{"compound": "alpha-bismuth(III) telluride", "system": "free-standing 2D crystal, 2 layers", "experiment": "Bi2Te3 (R-3m): electron affinity = 5.2 eV", "method": "PBEsol+D3(BJ)", "EA [eV]": 4.56}
{"compound": "NbSe2 (niobium diselenide)", "system": "Bi incorporated on the Nb sublattice in a sheet, 14.3% Bi", "method": "GGA-PBE", "geometric thickness (center to center of the outermost atoms) [Å]": 3.419, "⟨d⟩ from the doped site to its 6 NNs [Å]": 2.897, "change in the in-plane area per atom [%]": 5.387}